DFT results

[harmonic transition-state theory on rev-vdW-DF2] elementary step N2H4* → NH2NH* + H* on Ru(0001) precovered with 1.9 cyclopentadienyl groups per nm², 1.59 nm² cell (remark: this method missed its lab check on clean surfaces' barriers; any barrier to entering the layer is left out): log10(reaction probability per collision from the gas) at 300 °C, site blocking by the layer ignored = 0.0
[harmonic transition-state theory on RPBE//rev-vdW-DF2] the reaction HI* → H* + I* on Mo(110) precovered with 6.2 I per nm², 1.12 nm² cell (remark: any barrier to entering the layer is left out): log10(reaction probability per collision from the gas) at 300 °C, site blocking by the layer ignored = -8.6